Computed values

According to LDA, Ca5Mg (P4/mmm) has a density of states within about 0.2 eV of the Fermi energy of 1.164 states/eV per atom.

At the LDA level, the (112̄0) Ni₂SbSn surface (#187) (9.8 Å film) shows a density of states within about 0.2 eV of the Fermi energy of 0.633 states/eV per atom.

At the GGA-PBEsol level, YSc2Ir3 (P4/mmm) (remark: doubtful) shows a density of states within about 0.2 eV of the Fermi energy of 0.293 states/eV per atom.

At the optB88-vdW level, the (10-10) surface of hcp Ba (P63/mmc) (15.0 Å film) shows a density of states within about 0.2 eV of the Fermi energy of 1.497 states/eV per atom.